Simulation summary

According to HSE06, stannite HgCu2SiTe4 (+3% biaxial strain in the (110) plane, other dimensions held) has a theoretical Eg^dir of 0.636 eV, a strain energy of 17.42 meV per atom and an average in-plane stress (tensile positive) of 3.077 GPa.
At the HSE06 level, InCu2BS4 [I-4, #82] shows a theoretical Eg^dir of 2.499 eV.
At the Hartree-Fock level, Au2CdSiTe4 [I-42m] shows a theoretical Eg^dir of 5.781 eV.
Measurements on unstrained ZnTe (F-43m) find a band gap of 2.2 eV (approximate). At the DD-RSH-CAM level, ZnTe (zinc telluride) (+2.4% uniaxial strain along [001], other dimensions held) shows a theoretical Eg^dir of 2.240 eV.
According to HLE17, ZnCd2Mg2Se5 [Imm2, #44] (on the lattice of Mg2Cd2ZnS5) has a theoretical Eg^dir of 2.800 eV.
According to GW (G₀W₀@r²SCAN), RhSbSe [P213, #198] has a theoretical Eg^dir of 1.660 eV.
According to r²SCAN, AlB4N5 [R3m, #160] (at 20 GPa) has a theoretical Eg^dir of 4.541 eV.
At the SCAN+rVV10 level, CdRbSbBr3Cl3 [P1, #1] (-1.6% uniaxial strain along [100]) shows a theoretical Eg^dir of 3.378 eV.
At the HSE06 level, Ba5P4 [Cmce, #64] (+3% biaxial strain in the (001) plane) shows a theoretical Eg^dir of 1.745 eV.
According to DSH, ordered Mg0.75Zn0.25O [P-6m2, #187] (+0.75% biaxial strain in the (0001) plane) has a theoretical Eg^dir of 6.029 eV.
According to B3LYP, MgRb2GeTe4 [I-42m, #121] has a theoretical Eg^dir of 2.113 eV.
According to r²SCAN+D4, ordered Al0.5In0.5O [I4mm, #107] (+2% uniaxial strain along [110]) has a theoretical Eg^dir of 2.884 eV.
According to r²SCANh, In4PAsSb2 [Pmm2, #25] (at 6 GPa) has a theoretical Eg^dir of 0.971 eV.
According to HSE06, TiSi4C5 [I-4, #82] has a theoretical Eg^dir of 2.753 eV.
At the HSE06 level, GaY2Sc3N6 [P3m1, #156] (on the lattice of Sc3In2GaN6) shows a theoretical Eg^dir of 3.583 eV.
At the r²SCAN+D3(BJ) level, PbLu2I2 [R-3m, #166] (-2.25% biaxial strain in the (0001) plane) (remark: doubtful: the gap is so narrow that the bands may be crossed or inverted) shows a theoretical Eg^dir of 0.703 eV.